{"formula": "HgZn4Se3Te2", "sg": "Imm2", "xc": "HSE", "calculated smallest direct gap [eV]": 1.304}